DFT results

LaGaSe2 (P21) (+3% biaxial strain in the (001) plane) was studied in r²SCAN, where its volume equals 26.4 A^3/atom.

LaYSeTe (R3m, #160) was studied in PET-MAD-S 1.6 (machine-learned potential), where its lowest ω_opt(Γ) (< 0 if imaginary) equals 102.4 1/cm.

Within PBEsol, AgCuSi (F-43m, #216) is found to have a volume of 15.7 A^3/atom.

Within SevenNet-l3i5 (machine-learned potential), CsRbPdCuCl₆ (I-4m2, #119) is found to have a maximum zone-centre vibrational frequency of the computational cell of 362.4 1/cm.

Bi2CuO4 (P4/ncc) was studied in mBEEF (remark: not the ground state), where its largest local magnetic moment (spin contribution) equals 0.619 Bohr magnetons. When it is measured, the ordered moment is 0.63 μB (for Cu, very low temperature).

MoHf₂S₆ (R-3, #148) was studied in rVV10, where its lowest ω_opt(Γ) (< 0 if imaginary) equals 60.23 1/cm.

Within MACE-MPA-0 (machine-learned potential), Nb₆Ga₂C (P4/mmm, #123) (remark: without LO-TO splitting) is found to have a top zone-centre optical mode of 472 1/cm.

LaYTa2O8 (C2) was studied in HSE06, where its theoretical band gap equals 5.68 eV.